Computed values

| Formula | Space group | System | Method | Remark | Result |
|---|---|---|---|---|---|
| cyclo[CH(O)CHCH2CH2CHCH](ads) + O(ads) → cyclo[CH(O)CHCHCH2CHCH](ads) + OH(ads) on Ir(100) | - | - | harmonic transition-state theory on r2SCAN+rVV10//rev-vdW-DF2 | the same calculation in rev-vdW-DF2 missed its lab check on barriers | log10 of the forward rate constant in s⁻¹ (200 °C, per site at unit coverages) 1.3; log10 of the forward rate constant in s⁻¹ (300 °C, per site at unit coverages) 3.3; log10 of the forward rate constant in s⁻¹ (400 °C, per site at unit coverages) 4.7; log10 of the backward rate constant in s⁻¹ (300 °C, per site at unit coverages) -2.5 |
| SiH2Cl2 on clean 4H-SiC(11-20) | - | intact molecule, surface coverage 0.93 nm^-2 | HSE06-D3//r2SCAN+rVV10 | the same calculation in r2SCAN+rVV10 missed its lab check; at best metastable, as a reacted form is lower in r2SCAN+rVV10 | adsorption energy (negative if bound) -0.96 eV |
| diamond cubic Si | Fd-3m | Sb on Si's site next to Te on Si's site, net spin 1 μB at charge +2 and 0 μB at charge +1 | r²SCAN | it has rearranged away from the named sites; the pair isn't bound at some charges; such energies were too low in their lab check | vertical emission energy if radiative (electron capture at charge +2) 0.49 eV; vertical photoionization energy (hole release from charge +2) 0.28 eV |
| hydroxylated α-cristobalite SiO2(101) (single silanols, 4.9 OH/nm²) | - | O atom (in C9H24N3O3Zr; bonded to O and C; accepting 2 H bonds from O) of the adsorbed product of the step O-Zr(NEtMe)3* + O3 → O-Zr(NEtMe)2(NMeCHMe-OOOH)* (earlier: Zr(NEtMe)4 binds at O-H and loses NEtMe as HNEtMe), adsorbed at a surface density of 0.61 × 10¹⁴ per cm² | r2SCAN on r2SCAN+rVV10 geometries | the product may have lower forms | Bader charge of O (ground state) -0.53 e |
| near-interface Si dangling bond with three Si back-bonds at HfO2/Si(001) | - | 0.7 Å into the Si from interface 2, the lower (001) face of Si against HfO2, total charge 0, reaction: Si-Cl + H2O → Si-OH + HCl | r2SCAN+rVV10 | one path at one site in one model; an end point may not be fully relaxed; the path dips below its end; not checked against measurements | energy of the final state relative to the neutral passivated site alone and H2O in the gas -0.29 eV |
| the gas-phase protolysis Ga(CH3)(OH)2 + H2O → Ga(OH)3 + CH4 | - | - | transition-state theory with Eckart tunneling on ωB97M-V//ωB97X-D3(BJ) | this method missed its lab check on rates | log10 of the reaction probability per collision (100 °C, high-pressure limit) -14.1; log10 of the reaction probability per collision (200 °C, high-pressure limit) -12.2; log10 of the reaction probability per collision (300 °C, high-pressure limit) -10.8; log10 of the reaction probability per collision (400 °C, high-pressure limit) -9.8 |
| Mg/V co-doped zinc-blende AlN (8.33% Mg and 4.17% V, as fractions of cation sites) | - | cell and ions relaxed to zero stress, single Al42Mg4V2N48 SQS cell | r²SCAN | not checked against measurements | lattice constant a 4.402 Å |
| V_O at the 180° domain wall parallel to (010) in the polar orthorhombic Pca2₁ phase of HfO2 | - | with the tetragonal pattern reversed and the polar layers in register, which is locally Pbca, at -2% biaxial strain across the polar axis, charge +2, defect at (0.25, 0.75, 0.25) of the non-polar parent's cell, 3-fold O site, one defect per 52 Å² of wall, wall moving with oxygen crossing the cation plane | r2SCAN on r2SCAN+rVV10 geometries | not checked against measurements; uncorrected for its images' field, which can attract the wall | barrier for the wall to step through the defect (easier direction) 0.940 eV; barrier for the wall to step through the defect (harder direction) 1.037 eV; highest overall climb for the wall to pass the defect (easier direction) 1.091 eV; highest overall climb for the wall to pass the defect (harder direction) 1.091 eV |